Calculated properties

[r²SCAN] Ti-Ru-Cu compound Ti2RuCu (P4mm): density of states within about 0.2 eV of the Fermi energy = 0.896 states/eV per atom, Fermi velocity averaged over the Fermi surface = 2.756 10⁵ m/s, direction-averaged Drude plasma frequency = 3.990 eV, Drude plasma frequency for light polarized in the basal plane = 3.794 eV, intraband plasma frequency ωp (E ∥ c) = 4.356 eV, direction-averaged ρλ = 10.24 10⁻¹⁶ Ω m²
[WC] In2GaN3 (Immm): V/N = 11.8 Å³ per atom
[r²SCAN] vanadium tantalum carbide (VTa2C3) (P-3m1), in the unit cell of ZrTa2C3: density of states within about 0.2 eV of the Fermi energy = 0.483 states/eV per atom
[GLLB-SC] zinc-blende CdS (F-43m), (111) plane strained biaxially by -2.25%, remaining dimensions unchanged: orientationally averaged effective hole mass (harmonic average) = 0.393 m_e [lab value: unstrained CdS (phase not stated): hole mass = 0.8 m_e (weighted average)]